Within HSE06, HgZn2Te3 in P1 is found to have a crystal density of 7.096 g cm⁻³, a mean NN distance of 2.694 Å, a cell parameter a of 4.384 Å, a length of lattice vector b of 7.694 Å, a c lattice constant of 10.80 Å and an avg. 1NN shell distance (Te site) of 2.729 Å.
Within PBEsol+SOC, GaZnU in P6_3/mmc is found to have a near-Fermi-level density of states (DOS, window half-width ≈ 0.2 eV) of 1.571 states/eV per atom, a max. atomic spin moment m_s of 1.825 μ_B and a largest magnitude of the atomic orbital moment μ_L of 0.937 μ_B.
Ag3NbS3Se in R3m was studied in M06-SX, where its volume equals 28.1 A^3/atom.
niobium(V) iodide in P-1 (under an applied pressure of 6 GPa) was studied in HSE06+D3(BJ), where its theoretical min. direct gap equals 0.738 eV.
Within PBEsol, Pb2Y2ZnW2O12 in R-3 (-0.5% biaxial strain in the (0001) plane) is found to have a direction-averaged hole mass m_h (harmonic mean) of 0.960 mₑ, an energy difference ΔE with respect to the unstrained lattice of 0.665 meV atom⁻¹ and a mean in-plane stress σ_∥ (positive = tensile) of -1.472 GPa.
Pd5Ge in Cmme was studied in r2SCAN, where its volume equals 14.8 A^3/atom.
Within MACE-MPA-0 (machine-learned potential), ZnPbTe2 in P4/mmm is found to have a lowest zone-centre optic mode frequency (negative when imaginary) of -80.26 cm-1.
Within PBEsol, Cu2Y2Sr3O5Se2 in I4/mmm (same cell size and shape as Sr3Sc2Cu2O5Se2) is found to have a theoretical min. direct gap of 1.156 eV.
ordered Sn0.2Si0.8C in P3m1 was studied in PBEsol, where its theoretical min. direct gap equals 2.233 eV.
Within MACE-MPA-0+D3(BJ) (machine-learned potential), Na2TlNbO4 in I-42m (+1% biaxial strain in the (110) plane) is found to have a volume of 16.9 A^3/atom.
In2Al5P3Bi4 in R3m was studied in PBEsol, where its ΔE_f equals -0.02 eV/atom.
IrPd8 in I4/mmm was studied in HSE06, where its volume equals 14.8 A^3/atom.